{"compound": "Ti(0001)/4H-SiC(0001) contact with N substituted for C at the interface", "system": "3.05×10¹⁴ per cm²", "method": "HSE06", "remark": "the reference site may not be converged; an idealized interface; the same calculation in r2SCAN failed its lab check on Si and Ge", "E_seg (bulk 4H-SiC → interface) [eV]": -0.95}